Simulation summary

In2Te3 (Imm2) was studied in r2SCAN+rVV10, where its magnetic moment per atom equals 0.00 Bohr magnetons per atom.
Within DFT-r2SCAN, aluminum oxyfluoride (AlOF) (Pmn2$_1$) is found to have an elastic shear modulus of 68 GPa and an E-modulus of 178 GPa.
As measured, BiOF (E0_1 type, P4/nmm) has a density of 9.1 g/cm³. Within DFT-r2SCAN, bismuth oxyfluoride (BiOF) (R3) is found to have a theoretical density of 6.13 g/cm3, a decomposition energy (negative if stable) of 208 meV atom⁻¹ and an atomization energy per atom of 3.74 eV per atom.
Ca7B2 (Fmm2) was studied in DFT-r2SCAN (remark: the magnetic order is undecided), where its magnetic moment per atom equals 0.02 Bohr magnetons per atom.